First-principles data

We ran an optimally tuned hybrid (PBE-based) on orthorhombic perovskite CaO$_{3}$Ti and found that its calculated difference between the minimum direct gap and the fundamental gap with the optimally tuned hybrid functional is 0.00 eV, its tuned short-range Hartree–Fock exchange fraction is 23.3 % and its position variance ⟨r²⟩ − ⟨r⟩² of the tuning Wannier function is 1.14 Å².
We ran the study of adsorption in HSE06 (starting from r2SCAN's structures) on a (11-2) slab of C$_{4}$Nb$_{5}$Ti (space group C2/m, monoclinic) and found that its ΔE_H* (HSE06) is -1.19 eV, its ΔE_N* (HSE06) is -4.20 eV and its ΔΔE_ads(H − N) from HSE06 hybrid DFT is 3.013 eV.
Measurements on N4Si3 (P31c) find a density of 3.184 g/cm³ (α, calculated from lattice constants) and a cohesive energy of 5.9124 eV per atom (α). We ran r2SCAN+rVV10 on α-N$_{4}$Si$_{3}$ and found that its calculated density is 3.20 g/cm3, its decomposition energy ΔE$_{d}$ (compound minus competing phases) is -515 meV/atom and its cohesive energy per atom is 6.14 eV/atom.
We ran r2SCAN+rVV10 on a (011) slab of Cs$_{3}$HS$_{2}$ (space group P2$_{1}$/c, monoclinic) (remark: perhaps lowered by a distortion) and found that its surface energy σ is 0.22 J/m^2.
When Cu$_{6}$GeIn (space group Pmm2, orthorhombic) is calculated with PBEsol, the formation energy from the elements is -0.01 eV/atom.
We ran HSE06 on Bi2Mg4O9 (space group P-3c1) and found that its calculated smallest valence-to-conduction band separation at the same k-point is 2.85 eV.
When Ga$_{4}$Mn (space group Im-3m, cubic) is calculated with r2SCAN+rVV10, the formation energy from the elements is -0.14 eV/atom.
When DyBi2O4Br (space group P4/mmm) is calculated with r²SCAN (remark: 4f levels left out), the calculated band gap is 1.81 eV.
We ran r²SCAN on a (100) slab of AsRhSe (space group P2$_{1}$3, cubic) and found that its surface energy σ is 1.09 J/m^2.
We ran r²SCAN on Cd$_{2}$CuGaSe$_{4}$ (space group Pmn2$_{1}$, orthorhombic) and found that its calculated density is 5.56 g/cm3, its decomposition energy ΔE$_{d}$ (compound minus competing phases) is 18 meV/atom and its cohesive energy per atom is 3.02 eV/atom.
We ran r2SCAN+rVV10 on a (110) slab of Hg$_{2}$Se$_{4}$Sn (space group I-4, tetragonal) and found that its surface energy σ is 0.47 J/m^2.
When Bi$_{15}$Mg$_{32}$O$_{72}$V (space group P3, trigonal) is calculated with r²SCAN, the formation energy from the elements is -2.08 eV/atom.